Within LAK on r2SCAN geometries, an In atom (neighbours O at 2.08, 2.18, 2.27, 2.30, 2.50 and 2.60 Å; H at 1.84 Å; nearest metal Ga at 3.06 Å; 1.84 Å from the defect) at an O vacancy holding one H (charge -1; as H on metal; the missing O was bonded to 2 In and 1 Ga; nearest metals In at 1.9 Å, In at 2.1 Å, Ga at 2.9 Å, In at 3.1 Å and Ga at 3.2 Å) in amorphous In-Ga-Zn-O (In:Ga:Zn = 4:2:3) (remark: such values missed their lab check, which had only other elements; a learned potential made the glass; it may ionize in a larger cell; metals trap two of the electrons, and in HSE06 such forms are almost never as stable as charge +1; includes a lasting rearrangement of the glass) is found to have a quadrupole coupling C_Q of ¹¹⁵In of -222 MHz and a field-gradient asymmetry η of 0.56. An O atom (bonded to 1 In and 3 Zn at 1.96 to 2.13 Å) (the lower in coupling of 2 such) in amorphous In-Zn oxide (In:Zn = 1:5) (defect-free, quenched sample 2) was studied in r2SCAN with semicore states (remark: such values missed their lab check; a learned potential made the glass), where its quadrupole coupling C_Q of ¹⁷O equals -2.54 MHz. Within PBEsol on HSE06 geometries, Tl on Si's site in diamond cubic Si [Fd-3m] (charge 0, spin 1/2, about C3v symmetry, nucleus: Si with 4 Si at 2.35 to 2.36 Å, 5.82 Å from the atom with the most spin, mean of 3 alike) (remark: probably depends on the cell's size; the isotropic part lacks core polarization) is found to have an isotropic ²⁹Si hyperfine coupling a of -2.56 MHz and an axial ²⁹Si hyperfine coupling b (A∥ = a + 2b) of -1.49 MHz. monoclinic (P21/c) HfO2 (clamped to the polar phase's (001) plane at 0% biaxial strain, in its own lowest orientation) was studied in HSE06 on r2SCAN+rVV10 geometries (remark: not checked against measurements), where its energy relative to the polar Pca21 film equals -58.1 meV per formula unit. a single Co adatom on one layer of pseudomorphic Ni on Cu(100) was studied in transition-state theory on PBEsol (remark: not checked against measurements; the added element's arrangement is assumed), where its rate per path of hopping in the easiest direction (25 °C) equals 9.6e-07 s⁻¹, its rate per path of hopping in the easiest direction (100 °C) equals 0.0054 s⁻¹, its rate per path of hopping in the easiest direction (250 °C) equals 100 s⁻¹ and its rate per path of hopping in the easiest direction (400 °C) equals 24000 s⁻¹. a shorted capacitor of wurtzite AlN (0001) between Al(111) electrodes (6 cation planes thick, fcc Al strained to fit the film, abrupt single-domain model, planes counted from the interface that the polarization points away from) was studied in r2SCAN+rVV10 (remark: not checked against measurements; an electrode reconstructed), where its density of states at the Fermi level in cation plane 1 equals 0.0036 per eV per cation, its density of states at the Fermi level in cation plane 2 equals 0.00036 per eV per cation, its density of states at the Fermi level in cation plane 3 equals 7.5e-05 per eV per cation, its density of states at the Fermi level in cation plane 4 equals 0.00035 per eV per cation, its density of states at the Fermi level in cation plane 5 equals 0.0043 per eV per cation and its density of states at the Fermi level in cation plane 6 equals 0.032 per eV per cation. TiF4* + AlCl2* -> AlCl2F* + TiF3* on γ-TiAl(110) with Al termination was studied in harmonic transition-state theory on optB88-vdW//rev-vdW-DF2 (remark: the same calculation in rev-vdW-DF2 missed its lab check on barriers), where its log10 of the forward rate constant in s⁻¹ (200 °C, per site at unit coverages) equals 7.1, its log10 of the forward rate constant in s⁻¹ (300 °C, per site at unit coverages) equals 8.1, its log10 of the forward rate constant in s⁻¹ (400 °C, per site at unit coverages) equals 8.8 and its log10 of the backward rate constant in s⁻¹ (300 °C, per site at unit coverages) equals 12.1. Within RPBE//rev-vdW-DF2, the reaction SiClN(CH3)2* → SiN(CH3)2* + Cl* on Si-terminated ZrSi2(021) (axes c < a < b) (remark: the barrier may be too low, as DFT didn't follow the whole path) is found to have an activation barrier from the adsorbed reactant of 0.02 eV. Within r2SCAN, the (40-41) twin boundary in WC-type MoP is found to have a radius of the largest interstitial hole, to the nearest nucleus of 2.39 Å. Within HSE06, Ta(i) in YAG (YAG) [Ia-3d, no. 230] (remark: a lower state may be missing; spin-orbit coupling matters here, and is left out; less sure for a partly filled d or f shell; an unsure finite-size correction; the host's gap may be too narrow; this method missed its lab check) is found to have a transition level above valence band (+5/+4) of 2.95 eV and a transition level below conduction band (+5/+4) of 3.34 eV. Mn on Ti's site in anatase TiO2 [I41/amd] was studied in r2SCAN with HSE06 band edges (remark: this method missed its lab check on levels), where its zero phonon line (hole capture at charge -1) equals 2.74 eV, its relaxation energy (hole capture at charge -1) equals 0.81 eV, its mean phonon energy (hole capture at charge -1) equals 85 meV, its lower bound on the Huang Rhys factor (hole capture at charge -1) equals 9.6, its classical barrier to nonradiative capture (hole capture at charge -1) equals 1.14 eV and its emission width at 300 K (hole capture at charge -1) equals 0.64 eV. Within a collision-limit estimate on PBE0-D3(BJ), the gas-phase reaction [La(NEt2)3]2 → 2 La(NEt2)3 (remark: not checked against measurements) is found to have a log10 of an upper bound on the high-pressure rate constant in s⁻¹ (200 °C) of -1.8, a log10 of an upper bound on the high-pressure rate constant in s⁻¹ (300 °C) of 2.2 and a log10 of an upper bound on the high-pressure rate constant in s⁻¹ (400 °C) of 5.0.